Computed values

Calculations on the Zr_Cu–S_Cu defect pair in Cu (Fm-3m) (supercell with 108 lattice sites) with PBEsol on rescaled r²SCAN geometries (remark: not checked against measurements; only an order of magnitude, with no vibrational entropy) yield a log10 of the equilibrium pairing constant (the pairs' concentration over the product of the lone atoms', all per host atom, in dilute solution at 100 °C) of 7.4 and a log10 of the equilibrium pairing constant (the pairs' concentration over the product of the lone atoms', all per host atom, in dilute solution at 400 °C) of 4.6.
Calculations on the substitutional-interstitial Al-N pair (Al on the Ru site) in Ru (P6<sub>3</sub>/mmc) (supercell with 96 lattice sites) with r2SCAN (remark: not checked against measurements; the interaction reaches far, so further shells and periodic images may matter; only an order of magnitude, with no vibrational entropy) yield a log10 of the equilibrium pairing constant (the pairs' concentration over the product of the lone atoms', all per host atom, in dilute solution at 100 °C) of 6.3 and a log10 of the equilibrium pairing constant (the pairs' concentration over the product of the lone atoms', all per host atom, in dilute solution at 400 °C) of 3.9.